{"compound": "ZrHfO4", "space_group": "Pc", "system": "gallium–nitrogen complex (Ga_Hf–N_O), polar orthorhombic phase, Hf and Zr in alternate (001) planes, charge -1, spin 1/2, on the O site with 2 Hf and 1 Zr at a mean 2.11 Å, about C1 symmetry, nucleus: O with 2 Hf at 2.03 to 2.16 Å and 1 Zr at 2.16 Å, 2.68 Å from the atom with the most spin", "method": "HSE06", "remark": "this charge is never the stable one", "atomic p spin population ρp (PAW sphere) [electrons]": 0.037}
{"compound": "α-Al2O3", "system": "carbon–zirconium complex (C_Al–Zr_Al), charge +1, spin 1/2, about C3 symmetry, nucleus: O with 1 C at 1.39 Å and 3 Al at 1.96 to 2.21 Å, 1.39 Å from the atom with the most spin, mean of 3 alike", "method": "HSE06", "remark": "this charge is never the stable one", "atomic p spin population ρp (PAW sphere) [electrons]": 0.039}
{"compound": "m-HfO2", "system": "lanthanum–zirconium complex (La_Hf–Zr_Hf), charge +2, spin 3/2, about C1 symmetry, nucleus: O with 1 Zr at 2.10 Å, 2 Hf at 2.10 to 2.24 Å and 1 O at 2.31 Å, 8.02 Å from the atom with the most spin", "method": "HSE06", "atomic p spin population ρp (PAW sphere) [electrons]": 0.363}